Computed values

Task: estimate the harmonic transition-state theory on optB88-vdW//rev-vdW-DF2 result for the elementary step CH₂C(C)C(CHC)CHCHCC* + * → CCHCCHCHCC* + CH₂CC* on Ru(101̄1) (remark: the same calculation in rev-vdW-DF2 missed its lab check on barriers).
Answer: 200 °C forward rate constant, log10(k/s⁻¹) 3.7, 300 °C forward rate constant, log10(k/s⁻¹) 5.2, 400 °C forward rate constant, log10(k/s⁻¹) 6.3 and base-10 logarithm of the per-site reverse rate constant in s⁻¹ at 300 °C and unit coverages 0.9

Q: What does harmonic transition-state theory on RPBE//rev-vdW-DF2 give for the elementary step CH₃C(C)CH₂* + * → CH₃C(C)CH* + H* on Mo(110)?
A: The 200 °C forward rate constant, log10(k/s⁻¹) is 10.1, the 300 °C forward rate constant, log10(k/s⁻¹) is 10.7, the 400 °C forward rate constant, log10(k/s⁻¹) is 11.1 and the base-10 logarithm of the per-site reverse rate constant in s⁻¹ at 300 °C and unit coverages is 5.0.